Simulation summary

r2SCAN+rVV10 run on monoclinic Ta4OTe9I4 (space group No. 15) finished: electron effective mass m* = 2.80 m_0
r2SCAN+rVV10 run on monoclinic TlHgSbS3 (space group No. 11) finished: electron effective mass m* = 0.36 m_0